[r2SCAN+rVV10] AuTaWTe5 [C2/m]: density = 9.03 g/cm³, energy above competing phases = 91 meV/atom, cohesive energy = 4.27 eV/atom, states at Fermi level = 0.27 per eV per atom
[r²SCAN] trigonal La3Ru7 [P321]: density = 9.35 g/cm³, energy above competing phases = 61 meV/atom, cohesive energy = 5.67 eV/atom, states at Fermi level = 0.71 per eV per atom
[r²SCAN] WIr3Si4 [Pm]: density = 12.94 g/cm³, energy above competing phases = 129 meV/atom, cohesive energy = 6.49 eV/atom, states at Fermi level = 0.28 per eV per atom
[r2SCAN+rVV10] monoclinic BaZrNbSe5 [C2/m]: density = 5.33 g/cm³, energy above competing phases = 43 meV/atom, cohesive energy = 5.12 eV/atom, states at Fermi level = 0.09 per eV per atom
[r2SCAN+rVV10] monoclinic Zn2OSe [P21]: density = 5.53 g/cm³, energy above competing phases = 54 meV/atom, cohesive energy = 3.42 eV/atom
[r²SCAN] AlGe [Cmcm]: density = 4.18 g/cm³, energy above competing phases = 22 meV/atom, cohesive energy = 3.71 eV/atom, states at Fermi level = 0.20 per eV per atom
[r²SCAN] rhombohedral Y2SnBi [R-3m]: density = 6.81 g/cm³, energy above competing phases = 107 meV/atom, states at Fermi level = 0.50 per eV per atom
[r2SCAN+U] Fe3GaO6 [Ia-3]: density = 5.35 g/cm³, energy above competing phases = 42 meV/atom
[r²SCAN] tetragonal Mn2NiGe [I4/mmm]: density = 7.60 g/cm³, energy above competing phases = 71 meV/atom, cohesive energy = 3.94 eV/atom, states at Fermi level = 0.48 per eV per atom
[r2SCAN+rVV10] monoclinic AgSbTe3 [C2/m]: density = 7.07 g/cm³, energy above competing phases = 41 meV/atom, cohesive energy = 2.74 eV/atom, states at Fermi level = 0.06 per eV per atom
[r²SCAN] Na2BeO2 [P21/c]: density = 2.48 g/cm³, energy above competing phases = -12 meV/atom, cohesive energy = 4.40 eV/atom
[r2SCAN+U] tetragonal Fe2O(O2)2 [I422]: density = 3.01 g/cm³, energy above competing phases = 278 meV/atom
[r²SCAN] monoclinic Ba3Sb2P4 [P21/c]: density = 4.62 g/cm³, cohesive energy = 3.68 eV/atom
[r²SCAN] hexagonal MnRhSi [P-62m]: density = 7.45 g/cm³, cohesive energy = 5.17 eV/atom, states at Fermi level = 0.25 per eV per atom
[r2SCAN+rVV10] orthorhombic ZrRuF8 [Cmmm]: density = 4.54 g/cm³, energy above competing phases = 80 meV/atom, cohesive energy = 4.91 eV/atom
[r2SCAN+U] triclinic YCoMnO5 [P-1]: density = 5.27 g/cm³, energy above competing phases = 28 meV/atom
[GGA-PBEsol] hexagonal Sr2CoPdAs2 [P-6m2]: density = 6.13 g/cm³, energy above competing phases = 120 meV/atom, states at Fermi level = 0.73 per eV per atom
[r²SCAN] monoclinic Li2MnSiO4(O2) [P21/m]: density = 3.44 g/cm³, energy above competing phases = 100 meV/atom, cohesive energy = 4.97 eV/atom
[r²SCAN] rhombohedral NaOsO3 [R-3]: density = 6.93 g/cm³, energy above competing phases = 34 meV/atom, cohesive energy = 4.95 eV/atom
[r²SCAN] tetragonal Pd3Ge [I4/mcm]: density = 10.93 g/cm³, energy above competing phases = 21 meV/atom, cohesive energy = 4.46 eV/atom, states at Fermi level = 0.15 per eV per atom
[r²SCAN] triclinic Sr3O2(SO4) [P-1]: density = 3.94 g/cm³, energy above competing phases = 84 meV/atom, cohesive energy = 5.10 eV/atom
[r²SCAN] triclinic SrY2BiSe6 [P1]: density = 5.08 g/cm³, energy above competing phases = 27 meV/atom, cohesive energy = 4.42 eV/atom
[r²SCAN] MnHf2TaN5 [P-1]: density = 9.70 g/cm³, energy above competing phases = 33 meV/atom, cohesive energy = 6.74 eV/atom
[GGA-PBEsol] tetragonal MgFeGe [P4/nmm]: density = 5.51 g/cm³, energy above competing phases = 5 meV/atom, states at Fermi level = 0.29 per eV per atom
[r2SCAN+rVV10] Ag3As2 [P2/m]: density = 8.26 g/cm³, energy above competing phases = 18 meV/atom, cohesive energy = 3.11 eV/atom, states at Fermi level = 0.19 per eV per atom
[r2SCAN+U] monoclinic ZrTi2O5 [P2/c]: density = 4.90 g/cm³, energy above competing phases = 32 meV/atom
[r²SCAN] CaNiAu5As3 [Pmn21]: density = 11.35 g/cm³, energy above competing phases = 129 meV/atom, cohesive energy = 3.50 eV/atom, states at Fermi level = 0.45 per eV per atom
[r²SCAN] orthorhombic ZrFeSi [Pnma]: density = 6.29 g/cm³, energy above competing phases = -41 meV/atom, cohesive energy = 5.71 eV/atom, states at Fermi level = 0.25 per eV per atom
[r²SCAN] tetragonal SmCrCoSi2 [P4/nmm]: density = 6.55 g/cm³, energy above competing phases = 12 meV/atom, states at Fermi level = 0.35 per eV per atom
[r2SCAN+rVV10] La4Tc3O10(OH)4 [C2]: density = 6.00 g/cm³, energy above competing phases = 74 meV/atom, cohesive energy = 5.83 eV/atom
[r2SCAN+rVV10] monoclinic Cr2CuAs2 [P21/m]: density = 6.81 g/cm³, energy above competing phases = 41 meV/atom, cohesive energy = 3.84 eV/atom, states at Fermi level = 0.39 per eV per atom
[r2SCAN+rVV10] GaP3N6 [P-1]: density = 3.83 g/cm³, energy above competing phases = -60 meV/atom, cohesive energy = 4.82 eV/atom